Simulation summary

With GGA-PBEsol, we obtain for AsAu5Cr [P4/mmm] (remark: not the ground state) an average volume per atom of 17.9 A^3/atom.
With GGA-PBEsol, we obtain for CoRuW2 [P4/mmm] an average volume per atom of 13.7 A^3/atom.